- Ba2BiSbO6 [R-3], no spin: r2SCAN+rVV10 formation energy -2.32 eV per atom
- RbMn2SbS [I4mm]: r2SCAN formation energy -0.81 eV per atom